Simulation summary

compound	case	theory	remark	result
anatase TiO2 co-doped with 1 Al on Ti and 1 Cl on O sites per 16 formula units	space group P1, fully optimized lattice, most stable atomic arrangement found	r2SCAN+rVV10	not checked against measurements	⟨Ti–X⟩ bond length 1.945 angstrom; shortest Ti–ligand distance 1.767 angstrom; effective coordination number of Ti 5.8; largest Ti displacement magnitude u_max from ideal positions 0.30 angstrom; ⟨Al–X⟩ bond length 1.884 angstrom; shortest Al–ligand distance 1.745 angstrom
rutile TiO2/SnO2 (001) superlattice	fully relaxed P21/c cell, repeat of 2 + 1 cation layers	r2SCAN+rVV10	not checked against measurements; the rutile cell can't hold a distortion that may lower it	⟨Ti–X⟩ bond length 1.959 angstrom; shortest Ti–ligand distance 1.918 angstrom; effective coordination number of Ti 5.9; largest Ti displacement magnitude u_max from ideal positions 0.07 angstrom; ⟨Sn–X⟩ bond length 2.053 angstrom; shortest Sn–ligand distance 2.049 angstrom
TiO2 in its anatase form	(101) film, +0.5% epitaxial strain, C2/m structure	r2SCAN+rVV10	not checked against measurements	⟨Ti–X⟩ bond length 1.948 angstrom; shortest Ti–ligand distance 1.925 angstrom; effective coordination number of Ti 6; largest Ti displacement magnitude u_max from ideal positions 0.01 angstrom; largest O displacement magnitude u_max from ideal positions 0.01 angstrom
anatase TiO2 with 1 In for Ti and 1 P for Ti in 8 formula units	lowest arrangement found, stress-free, space group Cm	r2SCAN+rVV10	not checked against measurements	⟨Ti–X⟩ bond length 1.933 angstrom; effective coordination number of Ti 5.7; ⟨In–X⟩ bond length 2.139 angstrom; effective coordination number of In 5.5; ⟨P–X⟩ bond length 1.638 angstrom; effective coordination number of P 4.7
rutile-structured TiO2 with 1 strontium substituted for titanium and 2 interstitially incorporated hydrogen per 16 formula units	space group P1, fully optimized lattice, most stable atomic arrangement found	r2SCAN+rVV10	not checked against measurements; the rutile cell can't hold a distortion that may lower it	⟨Ti–X⟩ bond length 1.945 angstrom; shortest Ti–ligand distance 1.798 angstrom; effective coordination number of Ti 5.5; largest Ti displacement magnitude u_max from ideal positions 0.28 angstrom; ⟨Sr–X⟩ bond length 2.329 angstrom; shortest Sr–ligand distance 2.297 angstrom
rutile TiO2 with 2 Ti replaced by Sc and 1 oxygen vacancy in a supercell of 8 formula units	lowest arrangement found, (110) film clamped to the lattice of IrO2, space group Imm2	r2SCAN+rVV10	not checked against measurements; for one orientation of the dopants	⟨Ti–X⟩ bond length 1.899 angstrom; shortest Ti–ligand distance 1.766 angstrom; effective coordination number of Ti 4.9; largest Ti displacement magnitude u_max from ideal positions 0.41 angstrom; ⟨Sc–X⟩ bond length 2.108 angstrom; shortest Sc–ligand distance 2.085 angstrom